amorphous InGaZnO4 (cooled at 270 K/ps), O atom (neighbours Ga at 1.87 Å (which has 4 O), Zn at 1.95 Å (4 O), Zn at 1.95 Å (3 O), Zn at 2.22 Å (5 O); 3.2 Å from the defect) at an O vacancy (charge +1; the missing O was bonded to 1 In and 2 Zn; nearest metals Zn at 1.9 Å, Zn at 2.0 Å, In at 2.7 Å, Ga at 3.6 Å and Zn at 3.6 Å)
functional: LAK on r2SCAN geometries
remark: not checked against measurements; a learned potential made the glass; this form is never the stable one in HSE06
¹⁷O a_iso: -34.4 MHz
principal ¹⁷O hyperfine coupling constant of smallest magnitude: -29.1 MHz
principal value of A(¹⁷O) with the second-largest magnitude: -29.2 MHz
principal ¹⁷O HFCC (largest in magnitude): -44.8 MHz